{"formula": "low-density a-InGaZnO4 (ρ = 5.53 g/cm³)", "case": "O atom (bonded to 1 In, 1 Ga and 1 Zn; 3.29 Å from the defect) at an O vacancy holding two H (charge 0; as two H on metals; the missing O was bonded to 2 In and 1 Zn; nearest metals In at 2.0 Å, Zn at 2.1 Å, In at 2.1 Å, Zn at 3.6 Å and Zn at 3.6 Å)", "xc": "r²SCAN", "remark": "not checked against measurements; a learned potential made the glass; with the core hole its sign may differ", "O 1s XPS binding energy shift (initial-state approximation) referenced to the mean of all O sites in the defect-free film [eV]": 0.03, "initial-state chemical shift of the O 1s XPS binding energy from the same atom's defect-free value [eV]": 0.12}